Simulation summary

When ZnSnN2 (space group R-3m) (on the lattice of ZnGeN2) is calculated with GGA-PBE, the min. optical phonon freq. at Γ (imag. as negative) is 140.7 cm⁻¹. When rhombohedral Hg2 Li4 Ni1 Sn1 (space group R3m) (+1.6% uniaxial strain along [0001], other dimensions held) is calculated with GGA-PBEsol, the density of states N(E) averaged over approximately EF ± 0.2 eV is 0.341 states/eV per atom, the strain energy Es is 1.108 meV per atom and the uniaxial stress σ (positive in tension) is 1.527 GPa. When cubic gallium(III) antimonide (space group Fm-3m) is calculated with GGA-PBE (remark: doubtful: it includes the strain energy of another functional's geometry), the energy relative to the R-3m phase is -117.0 meV per atom. When Cr3Si-type triniobium aluminide (-0.5% uniaxial strain along [110]) is calculated with GGA-PBE (remark: doubtful: the cells may differ in a second way, such as a distortion that only some of them made, so their differences needn't come from the stated change), the ρ is 7.232 g/cm³, the mean distance to the closest neighbouring atom is 2.668 Å, the shortest Nb nearest-neighbour distance is 2.594 Å, the maximum distance from Nb to its first-shell neighbors is 3.241 Å and the strain averaged over the two transverse directions is 0.376 %. In the lab, unstrained Nb3Al (Pm-3n) shows a density of 7.272 g/cm³ (X-ray). When rhombohedral Hf1 O4 Sn1 (space group R-3m) is calculated with GGA-PBEsol (remark: without LO-TO splitting), the top zone-centre optical mode is 556 cm⁻¹. We ran SevenNet-l3i5 (machine-learned potential) on CuPt (space group P4/mmm) (+2.25% shear strain between [100] and [001]) and found that its strain energy Es is 2.267 meV per atom and its shearing stress is 2.336 GPa. We ran SevenNet-0 (machine-learned potential) on rhombohedral Cd2 S1 Se1 (space group R3m) and found that its c44 is 12.48 GPa. When orthorhombic cesium lead tribromide (-1.2% biaxial strain in the (001) plane) is calculated with GGA-PBE, the strain energy Es is 0.868 meV per atom and the direction-averaged in-plane stress σip (positive for tension) is -0.305 GPa. When hexagonal Re1 Se8 W3 (space group P-6m2) (at 1.5 GPa) is calculated with rVV10, the lattice parameter a is 3.340 Å, the c-axis lattice parameter is 25.72 Å, the ρ is 9.152 g/cm³, the mean distance to the closest neighbouring atom is 2.564 Å and the average nearest-neighbor distance at the 3-coordinate Se site is 2.564 Å. We ran PET-OMat-S (machine-learned potential) on tetragonal Cl2 In1 Li1 (space group P4/mmm) and found that its volume is 23 A^3/atom. When orthorhombic C1 Ga1 In2 W2 (space group Amm2) is calculated with GGA-PBEsol, the volume is 17 A^3/atom. We ran GGA-PBEsol on cubic Au1 Ge2 (space group Fm-3m) and found that its volume is 20 A^3/atom.